* ordered W0.5Mo0.5O3, two-dimensional crystal, uniaxial strain of +2% in the sheet plane, transverse to the shortest primitive vector, no Poisson relaxation: PBE (remark: doubtful) electron affinity χ 7.25 eV
* BeSiCTe, two-dimensional crystal: PBE (remark: doubtful) electron affinity χ 4.65 eV
* BiSbTe3, two-dimensional crystal: vdW-DF-cx (remark: doubtful) electron affinity χ 4.32 eV
* MoSSe, two-dimensional crystal, biaxial in-plane strain ε = +2%: PBE (remark: doubtful) electron affinity χ 3.96 eV
* InS (indium sulfide), two-dimensional crystal, uniaxial strain of -2.4% parallel to the shortest primitive vector: AM05 electron affinity χ 4.33 eV
* ZrNBr, two-dimensional crystal, biaxial in-plane strain ε = +2%: LDA electron affinity χ 5.11 eV
* GeSe2, two-dimensional crystal, keeping the HfSe2 lattice: PBEsol electron affinity χ 5.91 eV
* GaSe (gallium selenide), two-dimensional crystal, keeping the GaTe lattice: HSE06@PBE electron affinity χ 4.39 eV